{"formula": "the gas-phase dissociative ionization e⁻ + HfH(iPr)3 → HfH(iPr)2⁺ (rearranged) + iPr + 2 e⁻", "xc": "B2GP-PLYP-D3(BJ)//ωB97X-D3(BJ)", "remark": "not checked against measurements", "thermochemical threshold at 0 K [eV]": 8.54}
{"formula": "amorphous multicomponent oxide with In, Ga and Zn cations in a mole ratio of 1:1:2", "case": "O atom (neighbours Ga at 1.85 Å (which has 4 O), Ga at 1.86 Å (3 O), In at 2.13 Å (6 O); 2.84 Å from the defect) at an O vacancy (charge +1; the missing O was bonded to 1 Ga and 3 Zn; nearest metals Ga at 1.6 Å, Zn at 2.0 Å, Zn at 2.1 Å, Zn at 2.3 Å and Zn at 3.3 Å)", "xc": "DFT (r2SCAN)", "remark": "a learned potential made the glass; this form is never the stable one in HSE06", "s-projected atomic spin population (PAW sphere) [electrons]": 0.004, "l = 1 projected spin population in the atom's PAW augmentation sphere [electrons]": 0.047}
{"formula": "β-Ga2O3", "sg": "C2/m", "case": "N on O's site next to Ti on Ga's site, in its lowest form at each charge", "xc": "hybrid DFT (HSE06)", "remark": "the pair may not be bound; not checked against measurements", "E(2+/+) - E_VBM [eV]": 1.40, "pressure coefficient of the (+2/+1) transition level relative to the valence band maximum [meV/GPa]": -10, "shift per unit pressure of the (+2/+1) trap depth measured from the conduction band edge, EC − ET [meV/GPa]": 56}
{"formula": "GaAs", "sg": "P63mc", "case": "I3 (T2) stacking fault on (0001)", "xc": "PBEsol on r2SCAN geometries", "remark": "not checked against measurements", "fault energy per unit area [mJ/m²]": -54.4}
{"formula": "amorphous In-Ga-Zn oxide (In:Ga:Zn = 1:4:1)", "case": "O atom (neighbours Ga at 1.78 Å (which has 3 O), Zn at 1.90 Å (4 O), In at 2.24 Å (6 O); 3.06 Å from the defect) at an O vacancy (charge +1; the missing O was bonded to 1 In, 1 Ga and 1 Zn; nearest metals Ga at 1.7 Å, In at 2.0 Å, Zn at 2.5 Å, Ga at 3.2 Å and Ga at 3.5 Å)", "xc": "LAK on r2SCAN geometries", "remark": "not checked against measurements; a learned potential made the glass; this form is never the stable one in HSE06", "isotropic ¹⁷O hyperfine constant a_iso [MHz]": -26.8, "smallest-magnitude principal value of the ¹⁷O hyperfine tensor [MHz]": -11.4, "intermediate-magnitude principal component of the oxygen-17 hyperfine interaction [MHz]": -12.5, "¹⁷O hyperfine coupling Azz (largest-magnitude principal value) [MHz]": -56.4}
{"formula": "surface reaction SiF₃I* → SiF₂I* + F* on the Si-terminated MnP-type RhSi(011) surface (axes b < a < c)", "xc": "harmonic transition-state theory on RPBE//rev-vdW-DF2", "remark": "further bonds break past the saddle", "log10 of the site-normalized backward rate constant in s⁻¹ at unit coverages, 300 °C": -4.7, "log10 of the reactive sticking probability at 300 °C": -14.2}
{"formula": "overlayer of (CH₃)₃CN on the Si-terminated hexagonal MoSi₂(10-11) surface", "case": "1.78 nm² surface supercell", "xc": "rev-vdW-DF2", "remark": "the surface itself rearranges; may be far too high, as forms that rebuild the surface were set aside", "Φ(θ = 4.5 nm⁻²) [eV]": 3.18, "adsorbate Bader charge, averaged over the adlayer, at 4.5 adsorbates/nm² [e]": -1.47}
{"formula": "NiSi₂", "sg": "Fm-3m, cubic", "case": "free-standing 0.62 nm thick (111) film, 6 atomic layers thick, terminated on each side by Si 0.78 Å above the next Ni plane before relaxation, ordered top-side O adsorption at 8×10¹⁴ atoms/cm², [10-1] transport at 300 K", "xc": "DFT (r2SCAN)", "remark": "not checked against measurements", "ballistic conductance per unit width at E − EF = -0.2 eV [G₀/nm]": 2.88, "ballistic conductance per unit width at E − EF = -0.1 eV [G₀/nm]": 3.00, "ballistic conductance per unit width at E − EF = +0.1 eV [G₀/nm]": 3.54, "ballistic conductance per unit width at E − EF = +0.2 eV [G₀/nm]": 4.49}
{"formula": "amorphous multicomponent oxide with In, Ga and Zn cations in a mole ratio of 10:1:1", "case": "O atom (of a hydroxyl; neighbours Ga at 1.89 Å (which has 5 O), In at 2.18 Å (5 O); H at 0.976 Å; 0.98 Å from the defect) at interstitial H (charge -1; as a hydroxyl; nearest metals Zn at 2.3 Å, Ga at 2.4 Å, In at 2.6 Å, In at 2.6 Å and In at 2.9 Å)", "xc": "HSE06 on r2SCAN geometries", "remark": "such values missed their lab check; a learned potential made the glass; it may ionize in a larger cell; metals trap two of the electrons, and in HSE06 such forms are almost never as stable as charge +1; includes a lasting rearrangement of the glass; the sign means little, as η is near 1", "nuclear quadrupole coupling constant C_Q of ¹⁷O [MHz]": 6.06, "electric-field-gradient (EFG) asymmetry η": 0.87}
{"formula": "3.5 O atoms per nm² between two MnP-type NiSi(010) crystals", "case": "sequence from the lowest layer up, close-packed atomic rows parallel to each other", "xc": "PBEsol + Landauer transport", "remark": "the same calculation in r2SCAN missed its lab check on sharp joins of pure metals; an idealized interface; a lower structure may exist", "specific resistance [fΩ m²]": 1.26, "electron reflection coefficient R (mean) [%]": 41.8, "area-normalized Landauer conductance [×10¹⁵ S/m²]": 0.3316}
{"formula": "(32-51) twin boundary in WC-type TaN", "xc": "DFT-PBEsol", "remark": "not checked against measurements", "grain boundary energy [J m-2]": 2.974}
{"formula": "amorphous SiO₂ with 4.1×10¹⁴ OH/cm²", "case": "reaction O-H* + Ru(EtCp)2 → O-Ru(EtCp)* + EtCpH (Ru(EtCp)2 = bis(ethylcyclopentadienyl)ruthenium) at a full inhibitor layer of (dimethylamino)trimethylsilane (bound by SiMe3(NMe2) + H* → SiC3H9* + C2H7N; 2.8 per nm²), 1.45 nm² surface unit cell", "xc": "r2SCAN+rVV10", "remark": "not checked against measurements; one patch of a glass that a learned potential made; the slab has a lower form", "energy of the adsorbed products relative to the separated reactants [eV]": 2.69, "overall energy change of reaction from isolated reactants to isolated products [eV]": 2.52}
{"formula": "interstitial O at the coincidence interface of Al-terminated θ-CuAl2(001) with Ti(0001)", "case": "one solute atom per 1.08 nm², matched at 3:15 surface cells, rotated by 15°, Ti strained by 0.1% and -3.6%", "xc": "DFT (r2SCAN)", "remark": "not checked against measurements; an idealized interface, with no sites tried inside the Ti; the partner has distorted; the host has moments that may be an artifact; the interface was relaxed in a higher electronic state; the fracture surfaces are metastable; the conductor would break within itself first", "EFS^seg, bulk CuAl₂ interstitial site to CuAl₂ fracture surface (negative if bound) [eV]": -0.96}
{"formula": "additional F atom in a-TaN", "case": "zero-point energy omitted, average of the model structures", "xc": "RPBE on rescaled r2SCAN geometries", "remark": "not checked against measurements; an unconverged hop may be higher; leaves out a cell with no converged saddle; for H in metallic glasses such barriers are mostly above the measured ones; a learned potential made the glass", "activation energy for permeation per atom relative to F₂ gas [eV]": -0.45, "Ea for diffusion [eV]": 2.69}
{"formula": "reaction Ti(N(CH3)2)2(C2H5)Cl* → Ti(N(CH3)2)2(C2H4)Cl* + H* on Al-terminated Al3Ti(110)", "xc": "harmonic transition-state theory on r2SCAN+rVV10//rev-vdW-DF2", "remark": "the same calculation in rev-vdW-DF2 missed its lab check on barriers; further bonds break past the saddle", "log10(kf/s⁻¹) at 200 °C": 7.6, "log10(kf/s⁻¹) at 300 °C": 8.5, "log10(kf/s⁻¹) at 400 °C": 9.1, "log10 of the site-normalized backward rate constant in s⁻¹ at unit coverages, 300 °C": 11.9}
{"formula": "monoclinic HfO₂", "sg": "P2₁/c, monoclinic", "case": "tungsten atom occupying a hafnium lattice site (W_Hf), charge +1, spin 1/2, about C1 symmetry, nucleus: Hf with 7 O at 2.03 to 2.24 Å, 3.3 Å from the atom with the most spin", "xc": "PBEsol on HSE06 geometries", "remark": "hardly checked against measurements for such a metal; the isotropic part lacks core polarization", "A_iso(¹⁷⁷Hf) [MHz]": 11.0, "axial hyperfine constant b of hafnium-177 with A∥ = a + 2b [MHz]": 0.54}
{"formula": "gaseous tetraisopropoxotitanium (Ti(OiPr)4)", "case": "Ti atom (bonded to 4 O), isolated molecule", "xc": "RPBE ΔSCF on r2SCAN+rVV10 geometries", "remark": "less sure for a transition metal in a compound", "Ti 2p3/2 binding energy shift relative to Ti bonded to 4 Cl in gas-phase TiCl₄ [eV]": -2.60}
{"formula": "an isolated pair of neutral Sc and Sb atoms", "case": "lowest electronic state found", "xc": "scalar-relativistic r2SCAN", "energy gap between the two lowest electronic configurations found at 1 Å [eV]": 0.93, "energy gap between the two lowest electronic configurations found at 1.1 Å [eV]": 0.85, "energy gap between the two lowest electronic configurations found at 1.2 Å [eV]": 0.43, "energy gap between the two lowest electronic configurations found at 1.3 Å [eV]": 0.47, "energy gap between the two lowest electronic configurations found at 1.4 Å [eV]": 0.51, "energy gap between the two lowest electronic configurations found at 1.5 Å [eV]": 0.40}
{"formula": "Si2H6 adsorbed on Si-terminated NbSi2(10-12) precovered with 5.2 I per nm²", "case": "1.53 nm² cell", "xc": "r2SCAN+rVV10//rev-vdW-DF2", "remark": "the same calculation in rev-vdW-DF2 missed its lab check on clean surfaces; the surface itself rearranges; an adsorbed state may be short-lived", "energy of adsorption (negative = exothermic) [eV]": -0.43}
{"formula": "Co", "sg": "P6₃/mmc, hexagonal", "case": "cleavage through a sheet of V on Co sites in the (0001) plane, V areal density 4.78 nm⁻², i.e. 1 per 4 in-plane primitive cells, uncharged cell, interlayer spacing 1.98 Å at the cut", "xc": "DFT-PBEsol", "rigid decohesion energy at an opening of 0.25 Å [J m-2]": 0.425, "rigid decohesion energy at an opening of 0.45 Å [J m-2]": 1.085, "rigid decohesion energy at an opening of 0.55 Å [J m-2]": 1.450, "rigid decohesion energy at an opening of 0.65 Å [J m-2]": 1.815, "rigid decohesion energy at an opening of 0.9 Å [J m-2]": 2.670, "rigid decohesion energy at an opening of 1.4 Å [J m-2]": 3.946}
{"formula": "bare WO₃(001) slab of the monoclinic polymorph", "case": "reaction SiMe3(NMe2) → SiMe3* + NMe2* (dissociative adsorption), surface cell area 1.08 nm²", "xc": "RPBE//r2SCAN+rVV10", "remark": "not checked against measurements; a structure isn't fully relaxed", "reaction energy ΔE, separated reactants → product [eV]": 1.45}
{"formula": "amorphous Al2O3 with 7.2 OH per nm²", "case": "reaction Mo(CO)6 → Mo(CO)5* + CO at a full inhibitor layer of methanesulfonic acid (bound by MeSO3H + OH* → CH3SO3* + H2O; 3.6 per nm²), less one molecule per cell,, 1.11 nm² cell", "xc": "HSE06-D3(BJ)//r2SCAN+rVV10", "remark": "not checked against measurements; one patch of a glass that a learned potential made; the slab has a lower form", "energy of the adsorbed products relative to the separated reactants [eV]": 1.06, "overall energy change of reaction from isolated reactants to isolated products [eV]": 1.12}
{"formula": "β-Si₃N₄", "case": "hydrogen in an interstitial position complexed with hydrogen in an interstitial position (Hᵢ–Hᵢ), charge 0, atom: N with 3 Si at 1.73 to 1.74 Å, 2.5 Å from the defect", "xc": "PBEsol ΔSCF on r2SCAN geometries", "remark": "such values missed their lab check", "nitrogen 1s core-electron binding energy minus its value at the same site in the defect-free lattice [eV]": -0.07, "N 1s XPS chemical shift vs. the mean of all nitrogen sites in the defect-free crystal [eV]": 0.03}
{"formula": "H_i in a-In-Ga-Zn-O (In:Ga:Zn = 3:1:1)", "case": "charge state -1, H bonded to Ga (1.76 Å) and In (1.88 Å), closest O 2.47 Å away from H", "xc": "DFT (r2SCAN)", "remark": "a learned potential made the glass; this method's wavenumbers just missed their lab check", "highest harmonic vibrational frequency of H [cm^-1]": 1478, "net Bader charge of H [e]": -0.45}